Calculations on SiMe2(NMe2)2 adsorbed on 4H-SiC(0001), with one OH on each top Si atom (coverage 1.02 per nm², intact) with RPBE-D3//r2SCAN+rVV10 (remark: not checked against measurements; an idealized termination) yield an adsorbate binding energy E<sub>b</sub> (more negative = stronger binding) of -0.55 eV. With r2SCAN+rVV10, we obtain for the removal of one surface atom as SiF4(g) on restructured a-SiO<sub>2</sub> with OH groups after adsorption of 2.8 HF molecules per nm² (1.45 nm² cell) (remark: not checked against measurements; a rebuilt layer, which a real surface needn't reach; an upper bound; one patch of a glass that a learned potential made) a lowest removal energy found among the sites, with any ligands supplied by the surface of 10.78 eV.